Simulation summary

With harmonic transition-state theory on optB88-vdW//rev-vdW-DF2, we obtain for the reaction CH2CCHCH* + O* → CH2CCHC* + OH* on Rh(111) (remark: the same calculation in rev-vdW-DF2 missed its lab check on barriers) a log10 of the forward rate constant in s⁻¹ (200 °C, per site at unit coverages) of -0.3, a log10 of the forward rate constant in s⁻¹ (300 °C, per site at unit coverages) of 2.1, a log10 of the forward rate constant in s⁻¹ (400 °C, per site at unit coverages) of 3.7 and a log10 of the backward rate constant in s⁻¹ (300 °C, per site at unit coverages) of 4.4. With harmonic transition-state theory on rev-vdW-DF2, we obtain for the reaction SiHI* → SiI* + H* on Si-terminated tetragonal MoSi2(112) (remark: this method missed its lab check on barriers; the surface itself rearranges) a log10 of the forward rate constant in s⁻¹ (200 °C) of 7.4, a log10 of the forward rate constant in s⁻¹ (300 °C) of 8.3, a log10 of the forward rate constant in s⁻¹ (400 °C) of 9.0 and a log10 of the backward rate constant in s⁻¹ (300 °C, per site at unit coverages) of 6.6. Calculations on the reaction Ru(EtCp)2* → Ru(cyclo[C(CHCH3)CHCHCHCH])(EtCp)* + H* on Ru(0001) precovered with 5.0 O per nm² (surface cell area 1.59 nm²) with harmonic transition-state theory on r²SCAN+rVV10//rev-vdW-DF2 (remark: the same calculation in rev-vdW-DF2 missed its lab check on clean surfaces' barriers; the barrier may be too high, as the path starts above the reactants' lowest state; may be too fast, as any rise to the separated fragments isn't counted) yield a log10 of the forward rate constant in s⁻¹ (200 °C) of 6.1, a log10 of the forward rate constant in s⁻¹ (300 °C) of 7.3 and a log10 of the forward rate constant in s⁻¹ (400 °C) of 8.1. With harmonic transition-state theory on r²SCAN+rVV10//rev-vdW-DF2, we obtain for the reaction HI* + Cl* → HCl* + I* on Mo(110) (remark: the same calculation in rev-vdW-DF2 missed its lab check on barriers) a log10 of the forward rate constant in s⁻¹ (200 °C, per site at unit coverages) of 10.8, a log10 of the forward rate constant in s⁻¹ (300 °C, per site at unit coverages) of 11.2, a log10 of the forward rate constant in s⁻¹ (400 °C, per site at unit coverages) of 11.4 and a log10 of the backward rate constant in s⁻¹ (300 °C, per site at unit coverages) of 10.3. With harmonic transition-state theory on rev-vdW-DF2, we obtain for the reaction SiClOC(CH3)(CHC(CH3)(O))* → SiOC(CH3)(CHC(CH3)(O))* + Cl* on Ni/Si-terminated NiSi(010) (axes b < a < c) (remark: this method missed its lab check on barriers) a log10 of the forward rate constant in s⁻¹ (200 °C) of 5.3, a log10 of the forward rate constant in s⁻¹ (300 °C) of 6.7, a log10 of the forward rate constant in s⁻¹ (400 °C) of 7.7 and a log10 of the backward rate constant in s⁻¹ (300 °C, per site at unit coverages) of 8.3. With harmonic transition-state theory on RPBE//rev-vdW-DF2, we obtain for the reaction C2H4* → 2 CH2* on Sc/Si-terminated ScSi(010) (axes c < a < b) (remark: the program warned about an electronic state) a log10 of the forward rate constant in s⁻¹ (200 °C) of -8.0, a log10 of the forward rate constant in s⁻¹ (300 °C) of -4.3, a log10 of the forward rate constant in s⁻¹ (400 °C) of -1.7, a log10 of the backward rate constant in s⁻¹ (300 °C, per site at unit coverages) of 3.1 and a log10 of the reaction probability per collision from the gas (300 °C) of -17.4. With harmonic transition-state theory on optB88-vdW//rev-vdW-DF2, we obtain for CHCHCHCCCHO(ads) → CCHCHCCCHO(ads) + H(ads) on the Ir(211) surface (remark: the same calculation in rev-vdW-DF2 missed its lab check on barriers) a log10 of the forward rate constant in s⁻¹ (200 °C) of 8.3, a log10 of the forward rate constant in s⁻¹ (300 °C) of 9.2, a log10 of the forward rate constant in s⁻¹ (400 °C) of 9.9 and a log10 of the backward rate constant in s⁻¹ (300 °C, per site at unit coverages) of 6.5. Calculations on the reaction Ti(cyclo[CCHCHCHCH])(N(CH3)2)3* → Ti(N(CH3)2)3* + cyclo[CCHCHCHCH]* on Si-terminated C54-TiSi2(111) with harmonic transition-state theory on optB88-vdW//rev-vdW-DF2 (remark: the same calculation in rev-vdW-DF2 missed its lab check on barriers; the surface itself rearranges; DFT didn't follow the whole path) yield a log10 of the forward rate constant in s⁻¹ (200 °C) of 4.5, a log10 of the forward rate constant in s⁻¹ (300 °C) of 5.9, a log10 of the forward rate constant in s⁻¹ (400 °C) of 6.9 and a log10 of the backward rate constant in s⁻¹ (300 °C, per site at unit coverages) of 5.0.